Calculated properties

the 180° domain boundary on (112̄0) in wurtzite AlN ((11-20) armchair IDB, ε_xx = ε_yy = +5% with z ∥ c) was studied in r2SCAN (remark: not checked against measurements), where its wall energy equals 217.7 mJ/m², its DW migration barrier (whole wall, one step) equals 175.6 mJ/m² and its polarisation difference between the two domains separated by the wall equals 223.0 μC/cm2.